Simulation summary

According to r2SCAN meta-GGA, monoclinic Al5N2PAs2 (Cm, monoclinic) has a mean atomic volume of 16.4 Å^3/atom.

At the DFT-LDA level, monoclinic Na4Ni3Pd3 (Cm, monoclinic) shows a calculated VBM–CBM gap of 0.00 eV.

According to GGA-PBEsol, TiHfNbIr (F-43m) has a N(E) within ~0.2 eV of EF of 1.075 states/eV per atom, an average electron speed at the Fermi level of 3.806 10⁵ m/s, a G_VRH of 67.03 GPa, an E_Hill of 180.1 GPa, an elastic modulus C11 of 290.8 GPa and an elastic modulus C12 of 142.7 GPa.

According to r²SCAN+SOC, tetragonal Au4Cu (I4/mmm, tetragonal) has a N(E) within ~0.2 eV of EF of 0.268 states/eV per atom.

According to HSE06 hybrid DFT, TiAgF6 (P-1) (+1.5% biaxial strain in the (001) plane) has a calculated VBM–CBM gap of 2.57 eV.

At the GGA-PBEsol level, orthorhombic Hg3STe2 (Imm2, orthorhombic) (remark: without LO-TO splitting) shows a highest Γ-point phonon frequency of 244 cm^-1.

At the HSE06 hybrid DFT level, tetragonal Ca3AuIn2 (P4/mmm, tetragonal) shows a calculated VBM–CBM gap of 0.00 eV.

At the r2SCAN meta-GGA level, tetragonal AgMn2AlO4 (I-42m, tetragonal) (remark: not the ground state) shows a formation energy of -1.96 eV per atom.

At the AM05 level, hexagonal NbAl5 (P6322, hexagonal) shows a N(E) within ~0.4 eV of EF of 0.573 states/eV per atom.

According to r²SCAN+SOC, tetragonal Fr2WOCl5 (I4mm, tetragonal) (at 8 GPa) has a N(E) within ~0.2 eV of EF of 0.365 states/eV per atom.

At the BLYP level, monoclinic ordered Rb0.5Na0.5Ag2AuS2 (C2/m, monoclinic) shows a formation energy of -0.48 eV per atom.

According to GGA-PBEsol, KLiMgTe2 (I-4m2) (remark: without LO-TO splitting) has a highest Γ-point phonon frequency of 322 cm^-1.